{"compound": "S on O's site near the interface of amorphous Al2O3 on monolayer MoS2", "system": "1.0 Å into the amorphous Al2O3 from interface 1, at a site bonded to 3 Al, Fermi level at the VBM of monolayer MoS2, against orthorhombic S8 and O2 molecules", "method": "HSE06+D3(BJ)", "remark": "one site in one model; includes a wider rearrangement of the stack; not converged with the cell's size; not checked against measurements", "E_form(q = +2) [eV]": 1.44, "E_form(q = +1) [eV]": 2.32}
{"compound": "diamond cubic Si", "space_group": "Fd-3m", "system": "Zn on Si's site next to Zn on Si's site, charge -1, spin 1/2, about C2h symmetry, nucleus: Zn with 3 Si at 2.33 to 2.38 Å and 1 Zn at 2.87 Å, part of the defect, 2.38 Å from the atom with the most spin, mean of 2 alike", "method": "r2SCAN on HSE06 geometries", "remark": "probably depends on the cell's size; the isotropic part lacks core polarization", "a_iso(⁶⁷Zn) [MHz]": -10.9, "⁶⁷Zn anisotropic hyperfine constant b (A∥ = a + 2b) [MHz]": 5.46}